Simulation summary

rev-vdW-DF2 run on Tl2Bi2Se5 (P-3m1) finished: density of states N(E) averaged over approximately E_F ± 0.2 eV = 0.361 states/eV per atom
PET-MAD-S 1.6 (machine-learned potential) run on BaZnGa2Ge (I-4m2) finished: bulk elastic modulus = 52 GPa
optB88-vdW run on SnGeSSe (P21/m) (remark: doubtful: it includes the strain energy of another functional's geometry) finished: formation energy per atom = -0.43 eV atom⁻¹
PBEsol+D3 run on Mg2C3 (Pnnm) finished: mean atomic volume = 12.5 Å3/atom
hybrid DFT (HSE06) run on NaBaTiBiO6 (F-43m), +1% biaxial (001) strain at constant perpendicular cell length (remark: doubtful: two programs disagree under PBEsol) finished: computed minimum direct band gap = 2.176 eV
DFT (PBEsol) run on Hf2ZrO (Cc) finished: density of states N(E) averaged over approximately E_F ± 0.2 eV = 0.353 states/eV per atom, modulus of rigidity (Hill average) = 76.05 GPa, Young's modulus (Voigt–Reuss–Hill average) = 195.8 GPa, ν_VRH = 0.287, longitudinal acoustic velocity (polycrystalline average) = 4.740 km s⁻¹, polycrystalline transverse sound velocity = 2.590 km s⁻¹
AM05 run on MgZr3N (Pm-3m) finished: density of states N(E) averaged over approximately E_F ± 0.2 eV = 0.476 states/eV per atom
hybrid DFT (HSE06) run on Ti3TaTl2C2 (P3m1) finished: lowest ω_opt(Γ) (< 0 if imaginary) = 46.39 cm^-1
DD-r2SCANH run on MgCu2SiSe4 (Pmn21), under biaxial strain of +4.5% in the (010) plane finished: computed E_gap = 1.73 eV
DFT-LDA run on C2H6N4Se2 (P21/c), +0.5% biaxial strain in the (001) plane finished: m_h* (harmonic average over directions) = 1.389 m_0
DFT-LDA run on C5H5ClIP (P21/m) (remark: doubtful: it includes the strain energy of another functional's geometry) finished: formation energy per atom = 0.00 eV atom⁻¹
TASK run on RaCrS2 (P4/nmm), under biaxial strain of +1.5% in the (001) plane finished: density of states N(E) averaged over approximately E_F ± 0.2 eV = 0.143 states/eV per atom, spin polarization P close to the Fermi level = 100 %, largest atomic spin magnetic moment = 3.844 Bohr magnetons
SevenNet-l3i5 (machine-learned potential) run on TaPd3Rh5 (Imm2) finished: modulus of rigidity (Hill average) = 57.49 GPa, Young's modulus (Voigt–Reuss–Hill average) = 158.9 GPa, ν_VRH = 0.382, longitudinal acoustic velocity (polycrystalline average) = 4.926 km s⁻¹, polycrystalline transverse sound velocity = 2.150 km s⁻¹, Debye temperature from elastic constants = 292.8 K
PET-OMat-S (machine-learned potential) run on Co2InGe (Fm-3m) finished: lowest ω_opt(Γ) (< 0 if imaginary) = 150.5 cm^-1
DFT (PBEsol) run on Co5B2 (Cmmm) (remark: without LO-TO splitting) finished: maximum zone-center phonon frequency (no LO-TO splitting) = 647 cm^-1
LAK run on vacancy-ordered double perovskite Rb2SeBr6, under uniaxial strain of +2.4% in the [111] direction finished: m_h* (harmonic average over directions) = 1.905 m_0